DFT results

CeGa2 (space group P6/mmm, No. 191)
functional: LDA
near-Fermi-level density of states (DOS, window half-width ≈ 0.2 eV): 2.715 states/eV per atom
average Fermi velocity: 0.773 10⁵ m/s
DOS spin polarization near EF: 70.17 %
largest local magnetic moment (spin contribution): 0.479 μ_B

NbIr (space group P4/mmm, No. 123), Sc on the Ir site (Sc_Ir), 1 in 16
functional: PBEsol
near-Fermi-level density of states (DOS, window half-width ≈ 0.4 eV): 0.765 states/eV per atom

TiNb2Si3Ge3 (space group C2)
functional: SG4
cell volume per atom: 14.9 Å3/atom

fergusonite YNbO4, Cd on the Y site (Cd_Y), 1 in 4
functional: HSE06
remark: doubtful: it includes the strain energy of another functional's geometry
energy of substitution: 10.10 eV

Sn6SSe5(010) slab (space group C2/m, No. 12), 12.6 Å film
functional: r2SCAN
γ_surf: 0.14 J/m2

ordered Mg2In2.5Ga0.5 (space group P4/mmm, No. 123), Cd on the Ga site (Cd_Ga), 1 in 4
functional: PBEsol
near-Fermi-level density of states (DOS, window half-width ≈ 0.4 eV): 0.376 states/eV per atom

Zr2Ti3CrN6 (space group P-1, No. 2), Hf on the Zr site (Hf_Zr), 1 in 4
functional: HSE06
near-Fermi-level density of states (DOS, window half-width ≈ 0.4 eV): 0.291 states/eV per atom
DOS spin polarization near EF: -16.79 %
M_tot per cell: 3.728 μ_B
largest local magnetic moment (spin contribution): 2.461 μ_B

TiNb(110) slab (space group P4/mmm, No. 123), 9.7 Å film
functional: WC
near-Fermi-level density of states (DOS, window half-width ≈ 0.2 eV): 1.569 states/eV per atom

CaMgAl (space group P-62m, No. 189)
functional: PBEsol
cell volume per atom: 25.1 Å3/atom

Y3Zn2Ga(10-10) slab (space group P-3m1, No. 164), 8.6 Å film
functional: PBEsol
near-Fermi-level density of states (DOS, window half-width ≈ 0.2 eV): 1.076 states/eV per atom

Ti3Pd2(110) slab (space group P4/mmm, No. 123), 6.0 Å film
functional: HSE06
calculated Eg: 0.00 eV

MgCo6AsP3 (space group P-6m2, No. 187), Ir on the Co site (Ir_Co) (4-fold site), 1 in 18
functional: r2SCAN
near-Fermi-level density of states (DOS, window half-width ≈ 0.4 eV): 0.584 states/eV per atom